First-principles data

When interstitial oxygen near the interface of SiO$_{2}$ on Si$_{3}$N$_{4}$ (3.0 Å from interface 1 in a-SiO$_{2}$, bonded to 2 Si for q = 0 and to 2 Si for q = -2) is calculated with TASK (remark: one site in one model; a metastable level in HSE06; not converged with the cell's size; its depth differs with its charge; the same calculation in HSE06 missed its lab check), the thermodynamic transition level ε(-1/-2) relative to the valence band maximum of amorphous Si$_{3}$N$_{4}$ is 1.04 eV.